| crystal | symmetry | system | theory | remark | electron affinity [eV] | experiment |
|---|---|---|---|---|---|---|
| Zn2NCl | Pna21, #33 | (100)-oriented surface, 9.1 Å film | PBE+D3 | - | 3.81 | - |
| 3C-carborundum | - | (110)-oriented surface, 9.3 Å film, hydrogen-capped | optB88-vdW | - | 3.15 | - |
| ordered Cd0.5Zn0.5Te | R3m, #160 | (11-20)-oriented surface, 9.0 Å film | DFT (PBE) | - | 3.77 | - |
| ordered InTe0.5Se0.5 | R3m, #160 | 2D form, 2 layers | PBE+D4 | doubtful | 4.27 | - |
| B4 magnesium selenide | - | (10-10)-oriented surface, 11.0 Å film | DFT (PBEsol) | - | 3.67 | - |
| MoSSe | P-3m1, #164 | 2D form, 3 layers | PBE+D3(BJ) | doubtful | 4.58 | - |
| ordered InAs0.8Sb0.2 | I-4m2, #119 | (100)-oriented surface, 4.4 Å film | DFT (LDA) | - | 3.81 | - |
| wurtzite beryllium monoxide | - | (10-10)-oriented surface, 9.3 Å film | DFT (PBE) | - | 0.35 | BeO (P63mc): electron affinity 1.5 eV |
| AlBP2 | P3m1 | (11-20) surface, 7.0 Å film | DFT (PBEsol) | - | 4.13 | - |
| GeCrTe3 | - | 2D form | DFT (PBE) | - | 4.56 | - |
| ordered Sc0.5In0.5N | P4/mmm, #123 | (110)-oriented surface, 4.6 Å film | hybrid DFT (HSE06) | - | 3.50 | - |
| trirutile-type MgBi2O6 | - | (100)-oriented surface, 4.9 Å film | LAK | - | 7.04 | - |
| MoTe4Br | - | neutral Te vacancy (site 1 of 4) in a sheet, 36-atom cell | DFT (LDA) | - | 4.43 | - |
| zinc-blende Si0.5Ge0.5 | - | (110)-oriented surface, 6.0 Å film, hydrogen-capped | DFT (r2SCAN) | - | 3.10 | - |
| BAs | P-6m2 | sheet, 1 layer | HSE06@PBE | - | 3.93 | - |
| 4H-germanium | P63/mmc, #194 | (0001)-oriented surface, 13.2 Å film, hydrogen-capped | DFT (PBEsol) | - | 4.12 | - |